First-principles data

compound, symmetry, case, method, remark, formation energy with the Fermi level at midgap [eV]
Mg2TiO4, P4122, "Li on Mg's site, site 4c at 0.25 0.25 0.38, in the growth that favours it most", r2SCAN with HSE06 band edges, -, 0.47
Cu₆NbVTe₈, P-42m, "Mo substitutional on vanadium (Mo_V), in the growth environment that most promotes this defect", r2SCAN+rVV10 with HSE06 band edges, further charges may be stable, 0.32